Crystal & Space group & System & Theory & Remark & Result \\
\hline
cubic Si & Fd-3m & Te on Si's site at the 90° Shockley partial, Burgers vector 1/6⟨112⟩, line along ⟨110⟩, glide plane (111), core structure: glide set, with the single-period reconstruction, one defect per 15.4 Å of line & DFT-r2SCAN & this method missed its lab check; the clean core has a lower form, which was corrected for & segregation energy from the bulk (charge state +2) to the dislocation core (charge state 0), Fermi level at mid-gap, sign chosen so that positive means attraction 1.17 eV; binding energy to the dislocation in charge state +1 (positive = attractive) 1.04 eV; binding energy to the dislocation in charge state 0 (positive = attractive) 1.49 eV \\
hexagonal GaN & P63mc & interstitial O at the threading mixed (a+c) dislocation, b = 1/3⟨11-23⟩, line direction [0001], slip plane (1-100), lowest-energy core found, one defect every 10.4 Å along the line & DFT-r2SCAN & this method missed its lab check in Si; the core shifts or is rebuilt, so it depends on the defects' spacing; may not be converged with the cell's size; the clean core glided as it trapped holes & dislocation binding energy for a Fermi level 0.5 eV above the valence band maximum, positive if attractive 3.95 eV; dislocation binding energy for a Fermi level 1.99 eV above the valence band maximum, positive if attractive 4.59 eV \\
GaAs & F-43m & interstitial O at the Ga core of the 30° Shockley partial, Burgers vector 1/6⟨112⟩, line along ⟨110⟩, glide plane (111), core structure: glide set, with its core atoms paired along the line, one defect per 16.0 Å of line & DFT-r2SCAN & this method missed its lab check in Si & dislocation binding energy for a Fermi level 0.18 eV above the valence band maximum, positive if attractive 1.44 eV; dislocation binding energy for a Fermi level 0.88 eV above the valence band maximum, positive if attractive 1.44 eV \\
cubic SiC & F-43m & Be on Si's site at the C core of the Lomer edge dislocation, Burgers vector 1/2⟨110⟩, line along ⟨110⟩, glide plane (001), core structure: 5/7 ring, one defect per 12.3 Å of line & DFT-r2SCAN & this method missed its lab check in Si; the crystal between the cell's cores is strongly sheared & dislocation binding energy for a Fermi level 0.34 eV above the valence band maximum, positive if attractive 1.58 eV; dislocation binding energy for a Fermi level 1.66 eV above the valence band maximum, positive if attractive 0.96 eV \\
cubic Ta & Im-3m & interstitial Cl at the 1/2⟨111⟩ screw dislocation, 1/2⟨111⟩ dislocation, line along ⟨111⟩, one defect every 8.5 Å along the dislocation & DFT-PBEsol & the same calculation in r2SCAN missed its lab check & Eb to the dislocation, positive if attractive 0.66 eV \\
InP & F-43m & Si on P's site at the perfect screw dislocation, Burgers vector 1/2⟨110⟩, line along ⟨110⟩, core structure: glide set, reconstructed with a double period, one defect per 16.7 Å of line & HSE06 on r²SCAN geometries & the same calculation in r2SCAN missed its lab check in Si; the core shifts or is rebuilt, so it depends on the defects' spacing & segregation energy from the bulk (charge state -1) to the dislocation core (charge state +1), Fermi level at mid-gap, sign chosen so that positive means attraction 1.01 eV; binding energy to the dislocation in charge state -1 (positive = attractive) 0.66 eV \\
cubic GaP & F-43m & Ni on Ga's site at the P core of the Lomer edge dislocation, Burgers vector 1/2⟨110⟩, line along ⟨110⟩, glide plane (001), core structure: 5/7 ring, one defect per 15.4 Å of line & HSE06 on r²SCAN geometries & the same calculation in r2SCAN missed its lab check in Si; may be much too strong, as the cell's other dislocations add to the shear; the crystal between the cell's cores is strongly sheared & binding energy to the dislocation in charge state 0 (positive = attractive) 0.66 eV \\
cubic Nb & Im-3m & Ru on Nb's site at the 1/2⟨111⟩ screw dislocation, 1/2⟨111⟩ dislocation, line along ⟨111⟩, one defect every 8.5 Å along the dislocation & RPBE on PBEsol geometries & the same calculation in r2SCAN missed its lab check in other metals; only the best place tried, as it's hardly bound or is repelled & Eb to the dislocation, positive if attractive -0.04 eV \\
hexagonal AlN & P63mc & Cd on Al's site at the threading screw (c-type) dislocation, [0001] Burgers vector, [0001] line, energetically preferred core among those found, defect–defect distance along the line 10.0 Å & HSE06 on r²SCAN geometries & the same calculation in r2SCAN missed its lab check in Si & binding energy to the dislocation in charge state -1 (positive = attractive) 2.78 eV; binding energy to the dislocation in charge state 0 (positive = attractive) 3.83 eV \\